Calculated properties

(010) MgZn2O3 surface (space group Imm2, #44), thickness t = 4.8 Å
functional: DFT-r2SCAN
average nearest-neighbor distance: 1.883 Å
slab thickness between the outermost nuclei: 3.144 Å
minimum interatomic distance: 1.855 Å

(001) tetragonal tungsten disilicide surface (space group I4/mmm, #139), thickness t = 7.8 Å
functional: DFT-PBE
average nearest-neighbor distance: 2.565 Å
slab thickness between the outermost nuclei: 6.405 Å
minimum interatomic distance: 2.564 Å

MnGa, (101) film, about 9 Å thick ({111} on the underlying cubic axes), with Hg for the outermost Ga
functional: DFT-PBE
average nearest-neighbor distance: 2.641 Å
thickness between the outermost atoms: 8.076 Å
dNN between a substituted site and the rest of the film: 2.765 Å

(001) MoAl12 surface (space group Im-3, #204), thickness t = 11.3 Å
functional: DFT-PBEsol
average nearest-neighbor distance: 2.686 Å
slab thickness between the outermost nuclei: 10.02 Å
minimum interatomic distance: 2.622 Å

(100) ordered Sc0.6In0.4N surface (space group C2/m, #12), thickness t = 4.7 Å
functional: DFT-PBE
average nearest-neighbor distance: 2.143 Å
slab thickness between the outermost nuclei: 3.594 Å
minimum interatomic distance: 2.054 Å

(0001) α-quartz germanium oxide surface (space group P3221, #154), thickness t = 11.4 Å
functional: DFT-PBEsol
remark: doubtful
average nearest-neighbor distance: 1.760 Å
minimum interatomic distance: 1.754 Å

Pt3SSe5 (space group Cm, #8), 2D sheet, 1 ML
functional: PBE+D3(BJ)
average nearest-neighbor distance: 2.475 Å
thickness between the outermost atoms: 2.762 Å
lattice parameter a: 3.675 Å
cell length b: 19.10 Å

(11-20) PtCoOSe surface (space group R3m, #160), thickness t = 6.3 Å
functional: DFT-PBE
average nearest-neighbor distance: 1.997 Å
slab thickness between the outermost nuclei: 5.213 Å
minimum interatomic distance: 1.805 Å

(100) GeSc2Se2Te2 surface (space group Imm2, #44), thickness t = 5.6 Å
functional: DFT-PBEsol
average nearest-neighbor distance: 2.607 Å
slab thickness between the outermost nuclei: 3.982 Å
minimum interatomic distance: 2.506 Å

(11-20) YScAl2N4 surface (space group R-3m, #166), thickness t = 4.7 Å
functional: DFT-PBEsol
average nearest-neighbor distance: 2.030 Å
slab thickness between the outermost nuclei: 3.470 Å
minimum interatomic distance: 1.908 Å

lanthanum dicarbide (LaC2), (110) thin film, ca. 14 Å thick, outermost lanthanum exchanged for cerium
functional: DFT-PBE
average nearest-neighbor distance: 1.746 Å
thickness between the outermost atoms: 11.13 Å
dNN between a substituted site and the rest of the film: 2.645 Å

MoIr (space group P-6m2), (11-20) surface, 9.6 Å film
functional: DFT-PBEsol
average nearest-neighbor distance: 2.622 Å
slab thickness between the outermost nuclei: 7.996 Å
minimum interatomic distance: 2.578 Å

(11-20) ordered In0.2Ga0.8As surface (space group R3m, #160), thickness t = 8.3 Å
functional: DFT-PBE
average nearest-neighbor distance: 2.492 Å
slab thickness between the outermost nuclei: 7.241 Å
minimum interatomic distance: 2.458 Å

(100) ordered Ga0.6Al0.4As surface (space group Imm2, #44), thickness t = 4.1 Å
functional: DFT-PBE
average nearest-neighbor distance: 2.429 Å
slab thickness between the outermost nuclei: 2.558 Å
minimum interatomic distance: 2.423 Å

(010) HfTaNbC3 surface (space group Imm2, #44), thickness t = 9.0 Å
functional: DFT-PBEsol
average nearest-neighbor distance: 2.160 Å
slab thickness between the outermost nuclei: 6.799 Å
minimum interatomic distance: 2.055 Å

WGe2 (space group I4/mmm), (110) surface, 9.4 Å film
functional: DFT-PBEsol
average nearest-neighbor distance: 2.580 Å
slab thickness between the outermost nuclei: 7.264 Å
minimum interatomic distance: 2.546 Å